{"compound": "trigonal LiMnTiO4", "space_group": "P3121", "method": "r2SCAN+U", "heat of formation [eV/atom]": -2.63}
{"compound": "orthorhombic YCrMoN4", "space_group": "Pnma", "method": "DFT-r2SCAN", "computed bandgap energy [eV]": 1.43}
{"compound": "monoclinic GaSiAsO5", "space_group": "C2/c", "method": "r2SCAN+rVV10", "ρ [g/cc]": 4.00, "energy relative to competing phases [meV atom⁻¹]": 54, "cohesive energy [eV/atom]": 5.31}
{"compound": "orthorhombic SrCaAu2As2", "space_group": "Pmma", "method": "DFT-r2SCAN", "ρ [g/cc]": 7.87, "energy relative to competing phases [meV atom⁻¹]": 10, "cohesive energy [eV/atom]": 3.76, "D(E_F) [per eV per atom]": 0.03}
{"compound": "monoclinic SrV3NSe4", "space_group": "P2/m", "method": "DFT-HSE06", "remark": "the magnetic order is undecided", "largest atomic magnetic moment [μ_B]": 1.87, "spontaneous magnetization [T]": 0.12}
{"compound": "orthorhombic LaGaMoO6", "space_group": "Pna21", "method": "DFT-r2SCAN", "net magnetization [μ_B/atom]": 0.00}
{"compound": "orthorhombic SrAuSF", "space_group": "Cmme", "method": "AFQMC on the volume (with the RPA's size correction)", "equilibrium volume V_0 from auxiliary-field QMC [Å³/atom]": 19.66, "auxiliary-field quantum Monte Carlo correction to the volume [%]": -0.3, "auxiliary-field QMC bulk modulus B [GPa]": 59}
{"compound": "rhombohedral Be2InSi2N5", "space_group": "R-3m", "method": "DFT-r2SCAN", "heat of formation [eV/atom]": -0.72}